| Formula | System | Functional | Isotropic ¹⁴N hyperfine coupling a [MHz] | Axial ¹⁴N hyperfine coupling b (A∥ = a + 2b) [MHz] | Quadrupole coupling eQVzz/h of ¹⁴N [MHz] | Field-gradient asymmetry η | Net spin on the atom (in its Voronoi cell) [electrons] | Net s spin on the atom (in its PAW sphere) [electrons] |
|---|---|---|---|---|---|---|---|---|
| wurtzite aluminum nitride | strontium replacing aluminum (Sr_Al), charge +1, spin 1, about Cs symmetry, nucleus: N with 3 Al at 1.90 to 1.94 Å and 1 Sr at 2.30 Å, with the most spin, mean of 2 alike | HSE06 hybrid DFT | 12.4 | 18.2 | 5.07 | 0.03 | 0.767 | 0.018 |